Computed values

## TiSi2 (Fddd), interstitial Ni atom (Ni_i)
PBEsol on r2SCAN geometries results
remark: not checked against measurements
impurity formation energy of Ni with μ_Ni = E_bulk(Ni): 0.56 eV

## the reaction CHC* → C2* + H* on Ru(0001) precovered with 5.9 N per nm², 1.02 nm² cell
harmonic transition-state theory on rev-vdW-DF2 results
remark: this method missed its lab check on clean surfaces' barriers; the layer rearranges into a higher form than its reference, and a lower one may exist
log10(k1/s⁻¹), forward step, T = 200 °C: -3.9
log10(k1/s⁻¹), forward step, T = 300 °C: -0.8
log10(k1/s⁻¹), forward step, T = 400 °C: 1.3
lg(k_rev/s⁻¹) at 300 °C, site-normalised, unit coverages: 4.3

## bare TiN(100), inhibitor layer of pyrrole (bound by pyrrole → C4H4N* + ½ H2), 1.78 nm² cell, 0.6 molecules per nm²
r2SCAN+rVV10 results
mean N–Ti bond distance between adsorbate and surface: 2.21 Å
mean charge of a molecule's largest adsorbed fragment from Bader analysis: -0.68 e
difference in cell dipole moment, inhibited minus uninhibited surface (positive if its positive end points outward): -0.34 e Å

## free-standing HfO2 slab (parent phase: tetragonal P42/nmc, orientation: (110), cation layers: 6), Miller indices referred to a 3.6 × 3.6 × 5.2 Å cell, 3 H2O adsorbed per 26 Å² surface cell on each side
HSE06 on r2SCAN+rVV10 geometries results
remark: not checked against measurements; some molecules are loosely bound and turn easily; sensitive to the arrangement of H; the k-mesh can miss a band edge
ionisation potential averaged over the two faces: 6.72 eV
mean electron affinity of the two faces: 0.94 eV
computed band gap Eg (counting any surface states): 5.79 eV

## bixbyite In2O3 (Ia-3), Te on O's site, charge +2, atom: Te with 1 O at 1.97 Å and 5 In at 2.60 to 3.33 Å, part of the defect
HSE06 ΔSCF on r2SCAN geometries results
remark: such values missed their lab check, which had only other elements
ΔEB(Te 3d) relative to Te_O (q = 0): 2.49 eV

## (101) face of alpha-cristobalite SiO2 carrying 4.9 hydroxyls per square nanometre as single silanols, C atom (in C10H23MoN3; bonded to 2 H and N) of the adsorbed product of the step O-Mo(NtBu)2(NMe2)* + O → O-Mo(NtBu)2(NMeCH2)* + OH (earlier: Mo(NtBu)2(NMe2)2 binds at O-H and loses NMe2 as HNMe2), at a coverage of 0.61/nm²
r2SCAN ΔSCF on r2SCAN+rVV10 geometries results
remark: its lab check passed, but had no case like this; the product may have lower forms; less sure, as electrons probably drifted into a level that the hole pulls down
C 1s core-level binding energy (CLBE, from the surface's pre-adsorption vacuum level, aligned to one measured peak): 290.64 eV

## gaseous SiMe2I2, name: diiododimethylsilane
binary-encounter-Bethe (BEB) theory on Hartree-Fock orbitals with an ωB97M-V threshold results
remark: not checked against measurements
total EI cross section (70 eV): 18.8 Å²
total EI cross section (100 eV): 17.5 Å²
total EI cross section (200 eV): 13.0 Å²
total EI cross section (500 eV): 7.23 Å²
total EI cross section (1000 eV): 4.29 Å²

## 4-layer stack of H-MoTe2 in AbA BcB CaC AcA stacking, stacking listed bottom to top, anions in uppercase
r2SCAN+rVV10 results
remark: not checked against measurements
valence-band maximum (VBM) at Γ vs. vacuum above the slab: -5.014 eV
contribution of layer 1 from the bottom to the valence band maximum: 2 %
contribution of layer 2 from the bottom to the valence band maximum: 22 %
contribution of layer 3 from the bottom to the valence band maximum: 54 %
contribution of layer 4 from the bottom to the valence band maximum: 21 %
EC − E_vac,top at 0.60 of the Γ→K path: -4.012 eV

## amorphous InGaZnO4 (cooled at 3 K/ps), O atom (bonded to 1 In, 1 Ga and 1 Zn; 3.38 Å from the defect) at an O vacancy holding two H (charge 0; as two H on metals; the missing O was bonded to 2 In and 1 Ga; nearest metals Ga at 1.9 Å, In at 2.0 Å, In at 2.5 Å, Zn at 3.1 Å and Ga at 3.4 Å)
HSE06 on r2SCAN geometries results
remark: such values missed their lab check; a learned potential made the glass
¹⁷O quadrupolar coupling constant C_Q: 5.73 MHz

## freestanding ZrO2 membrane with (001) faces and 6 cation layers, derived from the monoclinic P21/c polymorph, 2 HCl(ads) per side per cell, cell area 27 Å²
PBEsol on r2SCAN+rVV10 geometries results
remark: not checked against measurements; sensitive to the arrangement of H
absolute difference in E_vac between the top and bottom surfaces: 0.01 eV

## Ni at the Σ5 (210)[001] symmetric tilt grain boundary of Rh (fcc), replacing Rh, 1.24 solute atoms per nm²
r2SCAN + Landauer transport results
remark: this method missed its lab check on pure metals' clean boundaries; what a magnetic solute adds depends strongly on the functional; the functionals differ on the solute's moment; may not be converged
solute-induced increase in specific grain boundary resistance: 0.039 fΩ m²
resistance–area product (RA): 0.347 fΩ m²
average electron reflection coefficient: 45.0 %
Landauer conductance per unit cross-sectional area: 1.296 ×10¹⁵ S/m²

## Si(111):H (1 H per top Si), etch step (*Si)GeF3 + HCl(g) → *SiH + GeClF3(g) (HCl breaking the last Ge-Si back bond), A_cell = 1.15 nm²
transition-state theory on HSE06-D3(BJ)//r2SCAN+rVV10 results
remark: r2SCAN+rVV10 missed its lab check on barriers; a lower path may exist
log10 of the forward rate per vacant site (s⁻¹) from the gas at a reactant partial pressure of 1 Torr and 25 °C: -28.1
log10 of the forward rate per vacant site (s⁻¹) from the gas at a reactant partial pressure of 1 Torr and 250 °C: -14.9
log10 of the forward rate per vacant site (s⁻¹) from the gas at a reactant partial pressure of 1 Torr and 600 °C: -7.8
log₁₀ of the surface reaction rate constant k (s⁻¹) from the adsorbed state at 25 °C: -23.0
log₁₀ of the surface reaction rate constant k (s⁻¹) from the adsorbed state at 250 °C: -8.2
log₁₀ of the surface reaction rate constant k (s⁻¹) from the adsorbed state at 600 °C: -0.3

## aqueous cleavage of the Si-N bond of Si(NH2)2(OH)-NHSiH3 (a cluster model of silicon nitride) by H2O2 (keeping its O-O bond), 1 M etchant, 3 more waters treated explicitly, associative channel
ωB97M-V/C-PCM//B3LYP-D4 results
remark: this method missed its lab check; ωB97M-V's Si-N barriers are far below those from measured etch rates
effective activation Gibbs energy at 25 °C (maximum rise above the lowest preceding minimum, reactants included): 62.9 kJ/mol
log10 of the per-bond transition state theory rate in s⁻¹ at 25 °C in 1 M etchant: 1.8

## H interstitial near the m-HfO2(001)/a-SiO2 interface, 1.6 Å deep in the amorphous SiO2 measured from interface #1, number of bonds: 1 to O for charge +1 e, 1 to Si for charge -1 e
HISS results
remark: one site in one model; includes a wider rearrangement of the stack; the H stays a proton, with its electrons on the stack's own atoms; the same calculation in HSE06 missed its lab check
Hubbard U of the defect level, U_eff, with q = 0 as the middle charge state: -2.35 eV

## B occupying an interstitial site at the CsCl-type RuAl Σ5 (210)/[001] symmetric tilt grain boundary, segregant areal density 0.84 nm^-2
GGA-PBEsol results
remark: not checked against measurements
minimum E_seg with respect to an equivalent bulk RuAl site (negative if bound): -1.34 eV

## amorphous oxide with a metal composition of In:Ga:Zn = 2:1:3, O atom (bonded to 2 In and 2 Zn; to 1 In and 3 Zn without the defect; 2.97 Å from the defect) at an O vacancy holding one H (charge -1; as H on metal; the missing O was bonded to 1 In and 2 Zn; nearest metals Zn at 1.9 Å, Zn at 2.2 Å, In at 2.4 Å, In at 2.8 Å and Zn at 3.1 Å)
r²SCAN results
remark: not checked against measurements; a learned potential made the glass; it may ionize in a larger cell; metals trap two of the electrons, and in HSE06 such forms are almost never as stable as charge +1; without the cell's charged background, about 0.2 eV higher per unit of positive charge; with the core hole its sign may differ
initial-state ΔBE(O 1s) vs. the O mean in the defect-free film: -0.53 eV
ΔEB(O 1s, initial state) with respect to the same site in the defect-free cell: 0.49 eV

## amorphous oxide with a metal composition of In:Ga:Zn = 1:2:1, Ga atom (bonded to 4 O at 1.82 to 1.88 Å), pristine structure from quench run 2
HSE06 on r2SCAN geometries results
remark: such values missed their lab check; a learned potential made the glass
⁷¹Ga quadrupolar coupling constant C_Q: 11.0 MHz

## hydrogenated amorphous silicon (a-Si:H) containing 10% hydrogen (H12Si108 supercell), one NH3 molecule, one simulation cell's bottleneck, ring of 17 Si atoms, centered 0.81 Å from the closest atom of the pristine glass, closest contact H···H = 1.64 Å
rev-vdW-DF2 on r2SCAN+rVV10 geometries results
remark: not checked against measurements; a learned potential made the glass; for the intact gas, which may also react with the glass
ETS − E_gas for permeation (TS: highest point of the easiest path through the glass, gas: free-gas reference state): 1.05 eV
diffusion barrier (highest point on the lowest-barrier path through the glass, relative to the lowest-energy site): 1.96 eV

## amorphous oxide with a metal composition of In:Ga:Zn = 10:1:1, O atom (bonded to 3 In and 1 Ga; 2.92 Å from the defect) at an O vacancy holding one H (charge -1; as H on metal; the missing O was bonded to 4 In; nearest metals In at 1.7 Å, In at 1.9 Å, In at 2.2 Å, In at 3.1 Å and In at 3.7 Å)
HSE06 on r2SCAN geometries results
remark: such values missed their lab check; a learned potential made the glass; it may ionize in a larger cell; metals trap two of the electrons, and in HSE06 such forms are almost never as stable as charge +1
¹⁷O quadrupolar coupling constant C_Q: 2.89 MHz

## reaction Si(OH)3-SiH2OH + H2O (Si-Si cleavage, aqueous, Si cluster model), associative mechanism in pure water, 3 extra explicit H2O, alternative to the lowest-energy path found
ωB97M-V/SMD//B3LYP-D4 results
remark: this method missed its lab check
effective activation Gibbs energy at 25 °C (maximum rise above the lowest preceding minimum, reactants included): 107.1 kJ/mol

## Al2Ti (Cmmm), V_AlV_Ti, cell chosen so that a < b
r2SCAN + transition-state theory with r2SCAN vibrations results
remark: this method missed its lab check on diffusion in compounds; a lower path may exist; uses lower magnetic states in which it wasn't relaxed
base-10 logarithm of the c-axis defect diffusivity in cm²/s at 300 °C: -17.6

## GaAs, antisite As on the Ga sublattice (As_Ga), charge +2, atom: Ga with 4 As at 2.43 to 2.51 Å, 4.1 Å from the defect
r2SCAN ΔSCF results
remark: such values missed their lab check, which had only other elements; one k-point can split like atoms by about 0.3 eV
EB(Ga 2p) − EB(Ga 2p, perfect crystal): 0.51 eV
initial-state term of ΔEB(Ga 2p) (defective minus perfect crystal): 0.53 eV
final-state contribution to the Ga 2p core-level shift relative to the perfect crystal: -0.02 eV

## substrate-free ultrathin film of anatase-type TiO2 (parent space group I41/amd, (101) orientation, 4 cation layers), 2×1 slab, coverage of 1 NH3 per 39 Å² on each face
PBEsol on r2SCAN+rVV10 geometries results
remark: not checked against measurements; these methods wrongly put other TiO2 phases below rutile
total energy minus the energies of bulk rutile (P42/mnm) and isolated NH3 at 0 K: -13.0 meV per cation
parent-crystal energy referenced to the bulk P42/mnm rutile phase: -63.4 meV per cation

## hydroxylated α-Al2O3(0001) slab bearing 15.3 bridge-bonded OH per nm², etch step *Al + *OH + HF(g) → *Al-F + H2O(g) (HF turning OH into H2O), 1.37 nm² slab cell
r2SCAN+rVV10 results
remark: not checked against measurements; a lower path may exist
activation energy from the adsorbed state: 2.04 eV
transition-state energy relative to the separated reactants: 1.08 eV
barrier for the reverse step, starting from the adsorbed products: 2.34 eV